Q: What does PBEsol on HSE06 geometries give for a Mg atom occupying an Al lattice site in corundum (alumina) (charge 0, spin 1/2, about C1 symmetry, nucleus: Al with 6 O at 1.83 to 2.05 Å, 2.05 Å from the atom with the most spin)?
A: The ²⁷Al CQ is 2.61 MHz and the Voronoi spin population of the atom is -0.003 electrons.